[harmonic transition-state theory on r²SCAN+rVV10//rev-vdW-DF2] CH3CH2I* → C2H5* + I* on Ir(111) at a MeCp precoverage of 1.9 nm⁻², supercell area of 1.61 nm² (remark: the same calculation in rev-vdW-DF2 missed its lab check on clean surfaces' barriers; further bonds break past the saddle): log10 of the forward rate constant in s⁻¹ (200 °C) = 9.8, log10 of the forward rate constant in s⁻¹ (300 °C) = 10.4, log10 of the forward rate constant in s⁻¹ (400 °C) = 10.7, log10 of the backward rate constant in s⁻¹ (300 °C, per site at unit coverages) = -1.9
[RPBE] a Si dangling bond (backed by two C and one N) near the interface of nitrided SiO2 on 4H-SiC(11-20), 0.6 Å into the 4H-SiC from interface 1, total charge 0, reaction: Si-H + NH3 → Si-NH2 + H2 (remark: one path at one site in one model; the bonds that change differ from those named; not checked against measurements): energy of the transition state relative to the neutral passivated site alone and NH3 in the gas = 2.35 eV
[r2SCAN] amorphous In-Ga mixed oxide with a molar In-to-Ga ratio of 1:5, Ga atom (neighbours O at 1.82, 1.87 and 1.87 Å; H at 1.53 Å; nearest metal Ga at 3.13 Å; 1.53 Å from the defect) at interstitial H (charge -1; as H on metal; nearest metals Ga at 1.5 Å, In at 2.2 Å, Ga at 2.7 Å, Ga at 3.1 Å and Ga at 3.2 Å) (remark: not checked against measurements; a learned potential made the glass; usually not the lowest form at this charge; without the cell's charged background, about 0.2 eV higher per unit of positive charge; with the core hole its sign may differ): initial-state Ga 1s binding-energy shift (relative to its element's mean in the defect-free film) = 0.08 eV, initial-state Ga 1s binding-energy shift (relative to the same atom without the defect) = -0.14 eV
[r²SCAN with half a core hole] amorphous In-Zn mixed oxide with a molar In-to-Zn ratio of 1:2, O atom (neighbours Zn at 1.92 Å (which has 4 O), Zn at 1.97 Å (4 O), Zn at 1.99 Å (4 O), In at 2.22 Å (6 O); 3.55 Å from the defect) at an O vacancy (charge 0; the missing O was bonded to 4 Zn; nearest metals Zn at 1.6 Å, Zn at 1.7 Å, Zn at 1.8 Å, Zn at 2.4 Å and Zn at 3.4 Å), broadened by 1 eV, energy scale aligned to the experimental peak of ZnO (remark: not checked against measurements; a learned potential made the glass): peak cross-section of the O K-edge absorption (1st of 3 peaks) = 0.98 Mb, peak cross-section of the O K-edge absorption (2nd of 3 peaks) = 0.98 Mb, peak cross-section of the O K-edge absorption (3rd of 3 peaks) = 0.71 Mb
[HSE06] hexagonal germanium oxide, hafnium–hydrogen complex (Hf_Ge–H_i), charge 0, spin 1/2, about C1 symmetry, nucleus: O with 1 Ge at 1.72 Å and 1 Hf at 1.93 Å, 3.38 Å from the atom with the most spin (remark: this charge is never the stable one): net p spin on the atom (in its PAW sphere) = 0.005 electrons
[r²SCAN+rVV10 on rescaled r²SCAN geometries] WC (tungsten carbide) (#187), F bound to the W vacancy, F coordinated by 2 W and 6 C (remark: not checked against measurements): binding energy of interstitial F to the vacancy (positive if they attract, without zero-point energy) = 3.47 eV, binding energy of interstitial F to the vacancy (positive if they attract, with zero-point energy from r2SCAN) = 3.50 eV
[PBEsol on HSE06 geometries] HfZrO4 (Pc), Al on Zr's site next to La on Zr's site, polar orthorhombic phase, Hf and Zr in alternate (001) planes, charge -1, spin 1/2, about C1 symmetry, nucleus: La with 8 O at 2.31 to 2.90 Å, part of the defect, 4.48 Å from the atom with the most spin (remark: this charge is never the stable one): net spin on the atom (in its Voronoi cell) = 0.021 electrons
[r²SCAN+rVV10] porous organosilicate glass (SiCOH) with two methyl groups to three Si (modelled as Si27C18O45H54), reaction Si-O + CH3OH → Si-OCH3 + H-O of one molecule with one Si-O bond, at one 1.61 Å bond picked as typical, with the attacked Si bonded to 4 O, and the leaving O to 2 Si at an angle of 143° to the bond (remark: the glass is a bond-switching model; the highest of 2 saddles; rough, as the saddle's unstable mode wasn't resolved): zero-point correction to the transition-state energy (relative to the free gas and the empty glass) = 0.04 eV
[HSE06] monoclinic hafnium dioxide, magnesium–vacancy complex (Mg_Hf–V_O), O site in a shell of 3 Hf, mean radius 2.08 Å, charge states +1 and 0 with net moments of 1 μB and 0 μB respectively (remark: one charge is never the lowest (negative U)): mass-weighted displacement ΔQ between the charge states (+1/0) = 3.27 amu^½ Å, largest displacement of an atom between the charge states (+1/0) = 0.25 Å
[G0W0@ωB97X-D3(BJ)//ωB97X-D3(BJ)] gaseous guan, name: the neutral radical of the N,N'-diisopropyl-2-dimethylamidoguanidinato ligand (remark: not checked against measurements): binding energy of occupied level 19 (counted from the highest, with levels of like energy grouped) = 15.7 eV, binding energy of occupied level 20 (counted from the highest, with levels of like energy grouped) = 16.7 eV, binding energy of occupied level 21 (counted from the highest, with levels of like energy grouped) = 17.5 eV, binding energy of occupied level 22 (counted from the highest, with levels of like energy grouped) = 19.1 eV, binding energy of occupied level 23 (counted from the highest, with levels of like energy grouped) = 19.6 eV, binding energy of occupied level 24 (counted from the highest, with levels of like energy grouped) = 21.5 eV
[PBEsol] Ni at the Σ5 (001) twist grain boundary in bcc Mo, solute coverage of one atom per 0.99 nm² (remark: only its sign in r2SCAN was checked against measurements): Rice-Wang change in the work of separation per solute atom (negative if embrittling) (solute left where the cleavage finds it) = -0.10 eV
[r²SCAN with a full core hole] InGaZnO4 (amorphous, quench rate = 3 K/ps), O atom (neighbours Zn at 1.85 Å (which has 4 O), Zn at 1.92 Å (5 O), Zn at 2.07 Å (4 O), In at 2.13 Å (5 O)), no defects, quench #6, broadening = 1 eV, energy calibrated to expt. ZnO peak (remark: such values missed their lab check; a learned potential made the glass): onset of the O K-edge absorption (where the cross-section reaches 0.25 Mb) = 532.20 eV, centroid of the O K-edge absorption (over 528 to 548 eV) = 538.78 eV, peak energy of the O K-edge absorption (1st of 3 peaks) = 533.5 eV, peak energy of the O K-edge absorption (2nd of 3 peaks) = 535.3 eV, peak energy of the O K-edge absorption (3rd of 3 peaks) = 537.6 eV
[rev-vdW-DF2] Si(110) slab with H atoms on the remaining surface sites, band of the bend of GeH bonded to Ge and two Si (2 modes per cell) at the reacting site after the step SiH3CH3(g) → SiH2CH3* + H* (at two bonded surface atoms (bare Ge and bare Ge)), 1.3 nm² surface cell (remark: the product may have lower forms): harmonic wavenumber (intensity-weighted mean) = 557 cm-1
[r2SCAN] near-interfacial O_i defect in an a-HfO2/a-Al2O3 stack, a-HfO2 side, 1.8 Å from interface 1, nearest neighbors 2 Al and 1 O (q = +2), 4 Al (q = -2) (remark: one site in one model; a metastable level in HSE06; the defect moves or rebonds away from this site; not converged with the cell's size; its depth differs with its charge; the same calculation in HSE06 missed its lab check): transition level above valence band of amorphous HfO2 (0/-1) = 1.19 eV
[HSE06 (partly with r²SCAN force constants) + T-matrix and Boltzmann transport] beta-silicon nitride, gallium incorporated on the silicon sublattice (Ga_Si), charge q = 0, spin moment 1 μB, orientationally averaged (remark: the same calculation in r2SCAN missed its lab check; leaves out scattering by the defect's spin or reorientation; may not be converged in the phonon mesh; this method makes the pure crystal's conductivity far too high; a defect's relative effect may be much too large): threshold defect concentration (lowering the lattice thermal conductivity at 300 K by 10%) = 3.5e+18 cm⁻³, threshold defect concentration (lowering the lattice thermal conductivity at 300 K by 50%) = 5.2e+19 cm⁻³
[r²SCAN on HSE06 geometries] Ge (germanium), titanium interstitial defect (Ti_i), at the measured lattice, charge +2, spin 1, about C3v symmetry, nucleus: Ti with 10 Ge at 2.57 to 2.93 Å, part of the defect and with the most spin (remark: transition-metal guests' couplings missed their lab check; a mean over unlike nuclei or directions; much of the isotropic part may be the PAW potential's error; the orbital term is left out, and may be large; in a test radical the isotropic part was over 25% off the all-electron value): isotropic ⁴⁷Ti hyperfine coupling a = -2.57 MHz
[r2SCAN] additional O atom in a-W2N, single-cell value without ZPE, topmost saddle of the optimal percolation path, neighbors W (1.94 Å), W (1.97 Å), W (1.99 Å) (remark: not checked against measurements; the glass itself settled at a site, which makes this unsure; a cell of the glass isn't fully settled; the settled glass's own saddles weren't calculated, which makes the barrier unsure; a most stable site has a host atom moved to another place, and a lower one may have been missed; for H in metallic glasses such barriers are mostly above the measured ones; a learned potential made the glass): activation energy of diffusion = 3.15 eV
[PBEsol on HSE06 geometries] hexagonal boron nitride, magnesium–hydrogen complex (Mg_B–H_i), at the measured lattice, charge +1, spin 1/2, about C1 symmetry, nucleus: B with 3 N at 1.44 Å, 1.44 Å from the atom with the most spin: isotropic ¹¹B hyperfine coupling a = -11.0 MHz, axial ¹¹B hyperfine coupling b (A∥ = a + 2b) = 2.37 MHz, quadrupole coupling eQVzz/h of ¹¹B = 3.48 MHz, net spin on the atom (in its Voronoi cell) = 0.003 electrons
[HSE06 on r²SCAN geometries] initially bare α-quartz SiO2(0001), closed by siloxane bridges, then modified (added HCl: 3.5 per nm²), recoil ejection of H from the surface, kick along the outward normal to the H atom, which has 1 H-O bond to the surface and is outermost, 1.44 nm² cell at 0 K (remark: not checked against measurements): frozen-atom removal energy (to take neutral H far away with every atom frozen) = 5.48 eV
[RPBE on rescaled r²SCAN geometries] Ta (tantalum metal) (#229), bound vacancy–argon pair, Ar adjacent to 9 Ta (remark: not checked against measurements): binding energy of interstitial Ar to the vacancy (positive if they attract, without zero-point energy) = 4.52 eV, binding energy of interstitial Ar to the vacancy (positive if they attract, with zero-point energy from r2SCAN) = 4.55 eV
[HSE06] interstitial H near the interface of nitrided SiO2 on Si(110), z = 0.5 Å into a-SiO2 (z = 0 at interface 1), nearest bonded atoms 1 N at q = +1 and 1 Si at q = -1 (remark: one site in one model; one charge is only metastable; the H stays a proton, with its electrons on the stack's own atoms; this method missed its lab check; includes rebonding): vertical level above valence band of Si (charge 0 to +1) = 0.82 eV, relaxation energy after the vertical transition (charge 0 to +1) = 0.79 eV, mass-weighted displacement ΔQ between the charge states (+1/0) = 3.8 amu^½ Å
[ωB97M-V//ωB97X-D3(BJ)] gaseous CrO2(NEtMe)2, name: bis(ethylmethylamido)dioxochromium (remark: spin-contaminated): N 2p share of the orbital emptied by vertical ionization = 73 %, H 1s share of the orbital emptied by vertical ionization = 11 %, C 2p share of the orbital emptied by vertical ionization = 6 %, O 2p share of the orbital emptied by vertical ionization = 6 %, root-mean-square radius of the orbital emptied by vertical ionization = 2.2 Å
[HSE06 ΔSCF] amorphous HfO2 film on amorphous InGaZnO4, added Hf atom (bonded to 6 O at 1.95 to 2.24 Å; 2.9 Å into the amorphous InGaZnO4 from the interface) at Hf on Ga's site with added H (charge +2; 2.3 Å into the amorphous InGaZnO4 from the interface) in a stack (remark: atoms' shifts narrowly missed their lab check; one small model of the interface; includes a wider rearrangement of the stack; the band offset between the layers probably has the wrong sign): difference of the Hf 4f binding energy from that of gaseous HfF4 (the solid's counted from the valence band maximum of amorphous InGaZnO4, and the gas's from the vacuum level) = -11.28 eV
[r2SCAN] amorphous Ga-Zn oxide (Ga:Zn = 5:1), Ga atom (bonded to 5 O; to 4 O without the defect; 2.71 Å from the defect) at interstitial H (charge -1; as a hydroxyl; nearest metals Ga at 2.3 Å, Ga at 2.6 Å, Ga at 2.7 Å, Zn at 3.0 Å and Ga at 3.2 Å) (remark: not checked against measurements; a learned potential made the glass; metals trap two of the electrons; includes a lasting rearrangement of the glass; without the cell's charged background, about 0.2 eV higher per unit of positive charge; with the core hole its sign may differ): initial-state Ga 1s binding-energy shift (relative to its element's mean in the defect-free film) = -0.10 eV, initial-state Ga 1s binding-energy shift (relative to the same atom without the defect) = -0.16 eV
[r²SCAN with semicore states] amorphous In-Ga mixed oxide with a molar In-to-Ga ratio of 1:2, In atom (bonded to 5 O at 2.00 to 2.36 Å), defect-free quenched configuration #6 (remark: such values missed their lab check, which had only other elements; a learned potential made the glass): quadrupole coupling C_Q of ¹¹⁵In = -320 MHz
[r2SCAN] Ru substituting for W at the coincidence interface of tetragonal WSi2(110) with Si-terminated 3C-SiC(111), one solute atom per 0.71 nm², matched at 4:9 surface cells, rotated by 0.2°, SiC strained by -1.7% and -2.5% (remark: not checked against measurements; an idealized interface, with no sites tried inside the SiC): segregation energy from a substitutional site in bulk WSi2 (negative if bound) (most stable site) = -2.21 eV
[LAK on r²SCAN geometries] amorphous indium gallium zinc oxide with an atomic ratio of In:Ga:Zn = 2:3:1, O atom (neighbours Ga at 1.89 Å (which has 4 O), Ga at 1.93 Å (5 O), In at 2.23 Å (6 O), In at 2.51 Å (5 O); 3.37 Å from the defect) at an O vacancy holding one H (charge +1; as H on metal; the missing O was bonded to 1 In, 1 Ga and 2 Zn; nearest metals Zn at 1.9 Å, Zn at 2.0 Å, Ga at 2.1 Å, In at 2.4 Å and In at 3.3 Å) (remark: such values missed their lab check; a learned potential made the glass; the sign means little, as η is near 1): quadrupole coupling C_Q of ¹⁷O = -2.19 MHz, field-gradient asymmetry η = 0.84
[r²SCAN+rVV10//rev-vdW-DF2] reaction NiCp(NO)* → Ni(NO)* + (Cp)* on Ni-terminated δ-Ni2Si(100) (axes b < a < c) precovered with 5.7 CH3 per nm², supercell area of 1.05 nm² (remark: the same calculation in rev-vdW-DF2 missed its lab check on clean surfaces' barriers; the layer rearranges into a higher form than its reference, and a lower one may exist; the clean surface was searched harder than the layer; it binds differently on the clean surface): energy of the transition state less that on the clean surface, both relative to the gas = 1.97 eV
[r²SCAN+rVV10//rev-vdW-DF2] reaction Ru(acac)3* → Ru(CH3C(O)CC(CH3)O)(acac)2* + H* on Al-terminated RuAl(100) precovered with 2.5 CH3 per nm², 1.61 nm² cell, acac: acetylacetonate (remark: the same calculation in rev-vdW-DF2 missed its lab check on clean surfaces' barriers; any barrier to entering the layer is left out): energy of the transition state relative to the gas-phase reactant = -1.41 eV
[binary-encounter-Bethe (BEB) theory on G0W0 levels//ωB97X-D3(BJ)] gaseous InH2I, name: dihydridoiodoindium (remark: not checked against measurements): total electron-impact ionization cross section at 10 eV = 0.134 Å², total electron-impact ionization cross section at 12 eV = 1.28 Å², total electron-impact ionization cross section at 15 eV = 3.26 Å², total electron-impact ionization cross section at 20 eV = 5.90 Å², total electron-impact ionization cross section at 30 eV = 8.89 Å², total electron-impact ionization cross section at 50 eV = 10.8 Å²
[r²SCAN with HSE06 band edges] Al7BN8 (Cm), interstitial Ag, an ordered alloy, in the growth that favours it most, with chemical potentials relative to the elements of 0 eV for Ag (remark: a lower state may be missing; an unsure finite-size correction; not checked against measurements): formation energy with Fermi level at valence band top (charge +5) = 1.33 eV, formation energy with Fermi level at valence band top (charge +4) = 0.99 eV
[r2SCAN] amorphous indium gallium zinc oxide with an atomic ratio of In:Ga:Zn = 1:4:1, O atom (bonded to 3 Ga; 3.48 Å from the defect) at an O vacancy holding two H (charge +2; as one H on metal and a hydroxyl; the missing O was bonded to 2 Ga and 1 Zn; nearest metals Ga at 1.9 Å, Ga at 2.2 Å, Zn at 2.6 Å, Ga at 3.0 Å and Ga at 3.6 Å) (remark: not checked against measurements; a learned potential made the glass; without the cell's charged background, about 0.2 eV higher per unit of positive charge; with the core hole its sign may differ): initial-state O 1s binding-energy shift (relative to its element's mean in the defect-free film) = 0.70 eV, initial-state O 1s binding-energy shift (relative to the same atom without the defect) = 0.10 eV